{"compound": "platinum diselenide", "system": "sheet, biaxial in-plane strain ε = +2%", "method": "DFT-PBE", "average nearest-neighbor distance ⟨dNN⟩ [Å]": 2.545, "thickness between the outermost atoms [Å]": 2.535, "shortest Pt–neighbor distance in the first coordination shell [Å]": 2.545, "maximum first-shell Pt–neighbour separation r_max [Å]": 2.545}
{"compound": "intermetallic Fe2Co2Ni", "space_group": "R3m", "system": "+1.5% strain along the [11-20] axis, no transverse cell relaxation", "method": "DFT-PBEsol", "average nearest-neighbor distance ⟨dNN⟩ [Å]": 2.452, "shortest Ni–neighbor distance in the first coordination shell [Å]": 2.473, "maximum first-shell Ni–neighbour separation r_max [Å]": 2.502}
{"compound": "Mo3WS8", "space_group": "Pmm2", "system": "+1.6% biaxial strain in the (010) plane, other dimensions held", "method": "PBE+D3(BJ)", "average nearest-neighbor distance ⟨dNN⟩ [Å]": 2.411, "shortest Mo–neighbor distance in the first coordination shell [Å]": 2.411, "maximum first-shell Mo–neighbour separation r_max [Å]": 2.419}
{"compound": "Sn2PbSi (tin lead silicide)", "space_group": "R3m", "system": "keeping the Sn2GeSi lattice", "method": "DFT-PBE", "average nearest-neighbor distance ⟨dNN⟩ [Å]": 2.613, "average distance from the Pb site to its 4 nearest neighbors [Å]": 2.698}
{"compound": "Al2GaN2P", "space_group": "P2_1", "system": "keeping the GaAl2N2As lattice", "method": "DFT-PBE", "average nearest-neighbor distance ⟨dNN⟩ [Å]": 2.029, "average distance from the P site to its 4 nearest neighbors [Å]": 2.377}
{"compound": "Nb2MnSi6 (niobium manganese silicide)", "space_group": "C222", "system": "+3% biaxial (001) strain at constant perpendicular cell length", "method": "DFT-PBE", "average nearest-neighbor distance ⟨dNN⟩ [Å]": 2.545, "shortest Nb–neighbor distance in the first coordination shell [Å]": 2.586, "maximum first-shell Nb–neighbour separation r_max [Å]": 2.806}
{"compound": "PbSb", "space_group": "P-6m2", "system": "on the lattice of PbBi", "method": "DFT-PBEsol", "average nearest-neighbor distance ⟨dNN⟩ [Å]": 3.411, "average distance from the Sb site to its 12 nearest neighbors [Å]": 3.491}
{"compound": "GeSnCl4", "system": "sheet, on the lattice of CdSnCl4", "method": "DFT-PBE", "average nearest-neighbor distance ⟨dNN⟩ [Å]": 2.739, "thickness between the outermost atoms [Å]": 3.050, "average distance from the Ge site to its 6 nearest neighbors [Å]": 2.718}